DFT results

## HfGeO4 (I-4m2)
DFT-PBE results
hole mass (harmonic mean over directions): 4.131 m_e

## CaMgNH (I4$_{1}$md)
PBE+D3(BJ) results
remark: doubtful
hole mass (harmonic mean over directions): 1.133 m_e

## Sn$_{3}$S$_{4}$Se$_{2}$, sheet
GLLB-SC results
hole mass (harmonic mean over directions): 0.527 m_e

## PbMgS$_{2}$ (R3m), under 6 GPa
DFT-PBEsol results
remark: doubtful
hole mass (harmonic mean over directions): 0.675 m_e

## Sc$_{2}$TaVO$_{8}$ (I$\bar{4}$), (001) plane strained biaxially by +1.5%
DFT-r2SCAN results
remark: doubtful
hole mass (harmonic mean over directions): 2.205 m_e
energy relative to the unstrained cell: 5.878 meV/atom

## BaSrHfZrO6 (P2/m)
DFT (LDA) results
hole mass (harmonic mean over directions): 1.224 m_e

## InGa3P4 (P3m1)
TPSS results
hole mass (harmonic mean over directions): 0.269 m_e

## HfZr$_{3}$O$_{8}$ (P$\bar{4}$m2), (001) plane strained biaxially by -0.8%
PW91 results
hole mass (harmonic mean over directions): 1.232 m_e
energy relative to the unstrained cell: 2.494 meV/atom
mean in-plane stress, positive in tension: -4.399 GPa

## AlGaO$_{3}$ (R$\bar{3}$), (0001) plane strained biaxially by +1.5%
DFT-PBEsol results
hole mass (harmonic mean over directions): 1.557 m_e
energy relative to the unstrained cell: 6.057 meV/atom
mean in-plane stress, positive in tension: 7.292 GPa

## In2Al3B3N8 (Pm)
LAK results
hole mass (harmonic mean over directions): 0.672 m_e

## In$_{3}$GaO$_{6}$ (R3)
DFT-PBEsol results
remark: doubtful
hole mass (harmonic mean over directions): 1.661 m_e

## GaS, sheet
rev-vdW-DF2 results
remark: doubtful
hole mass (harmonic mean over directions): 3.827 m_e

## ScInN$_{2}$ (P4/mmm)
DFT-PBE results
remark: doubtful
hole mass (harmonic mean over directions): 0.528 m_e

## HgZn$_{5}$S$_{4}$Se$_{2}$ (Cm)
PBE+D3 results
hole mass (harmonic mean over directions): 0.392 m_e

## SnMgSiGeN$_{4}$ (Cm), (001) plane strained biaxially by +2%
DFT-r2SCAN results
remark: doubtful
hole mass (harmonic mean over directions): 0.675 m_e

## SiO2 (Pna21), +1.5% biaxial strain in the (001) plane
vdW-DF2 results
hole mass (harmonic mean over directions): 2.748 m_e
energy relative to the unstrained cell: 1.435 meV/atom
mean in-plane stress, positive in tension: 1.039 GPa